Computed values

Within DFT-r2SCAN, hafnium silicate (space group No. 187) (ε_biax = -2% in the (10-10) plane) is found to have a strain energy of 6.495 meV per atom and an average in-plane stress (σ_xx + σ_yy)/2 (tensile > 0) of -2.231 GPa.

TaSbV2O10 (space group No. 75) (ε_biax = -0.8% in the (001) plane) was studied in DFT-PBEsol, where its strain energy equals 0.991 meV per atom and its average in-plane stress (σ_xx + σ_yy)/2 (tensile > 0) equals -1.104 GPa.

γ-titanium aluminide (uniaxial strain ε = +1% along [100]) was studied in EAM (force field), where its strain energy equals 0.875 meV per atom and its uniaxial stress (+ tensile, − compressive) equals 1.643 GPa.

Ge2Sb2Te5 (space group Cm) (+3% biaxial strain in the (001) plane, other dimensions held) was studied in DFT-PBEsol (remark: doubtful), where its strain energy equals 16.39 meV per atom.

Within PET-OMat-S (machine-learned potential), Bi2RuFeO6 (space group No. 146) (ε_biax = +1% in the (0001) plane) is found to have a strain energy of 1.779 meV per atom and an average in-plane stress (σ_xx + σ_yy)/2 (tensile > 0) of 2.155 GPa.

bismuth selenide (space group No. 62) (ε_biax = +1% in the (100) plane) was studied in CHGNet 0.3.0+D3(BJ) (machine-learned potential), where its strain energy equals 0.531 meV per atom and its average in-plane stress (σ_xx + σ_yy)/2 (tensile > 0) equals 0.316 GPa.

NbZr2O6 (space group No. 164) (ε_biax = +1.2% in the (0001) plane) was studied in PET-OMat-S (machine-learned potential), where its strain energy equals 2.828 meV per atom and its average in-plane stress (σ_xx + σ_yy)/2 (tensile > 0) equals 3.405 GPa.

ZrCo2 (space group No. 227) (ε_biax = +0.5% in the (001) plane) was studied in PET-OMat-S (machine-learned potential), where its strain energy equals 0.505 meV per atom and its average in-plane stress (σ_xx + σ_yy)/2 (tensile > 0) equals 1.161 GPa.

Within PET-OMat-S (machine-learned potential), C (space group Fd-3m) (-0.5% biaxial strain in the (111) plane) is found to have a strain energy of 1.101 meV per atom and an average in-plane stress (σ_xx + σ_yy)/2 (tensile > 0) of -6.197 GPa.

Within PET-OMAD-S (machine-learned potential), In5Cl9 (space group No. 167) (ε_biax = +2.4% in the (0001) plane) is found to have a strain energy of 3.038 meV per atom and an average in-plane stress (σ_xx + σ_yy)/2 (tensile > 0) of 0.712 GPa.

Within DFT-PBEsol, a sheet of GeSe (-1% biaxial strain in its plane) is found to have a strain energy of 2.301 meV per atom and a mean in-plane stress (σ_xx + σ_yy)/2 (negative in compression) of -0.799 N/m.

Co8Si3Ge (space group No. 6) (ε_biax = +1.5% in the (001) plane, all other strains zero) was studied in MACE-MPA-0 (machine-learned potential), where its strain energy equals 6.961 meV per atom and its average in-plane stress (σ_xx + σ_yy)/2 (tensile > 0) equals 6.516 GPa.

t-hafnium oxide (ε_biax = -3% in the (001) plane) was studied in DFT-PBE, where its strain energy equals 37.66 meV per atom and its average in-plane stress (σ_xx + σ_yy)/2 (tensile > 0) equals -18.83 GPa.

Within CHGNet 0.3.0 (machine-learned potential), white tin (tin) (ε_biax = -1.5% in the (001) plane) is found to have a strain energy of 0.826 meV per atom and an average in-plane stress (σ_xx + σ_yy)/2 (tensile > 0) of -0.309 GPa.

InAl2P3 (space group P3m1) (+2% uniaxial strain along [1-100]) was studied in AM05, where its strain energy equals 3.002 meV per atom and its uniaxial stress (+ tensile, − compressive) equals 2.181 GPa.

Within DFT-PBE, SnCSi6 (space group No. 111) (ε_biax = -1% in the (001) plane) is found to have a strain energy of 2.011 meV per atom and an average in-plane stress (σ_xx + σ_yy)/2 (tensile > 0) of -1.643 GPa.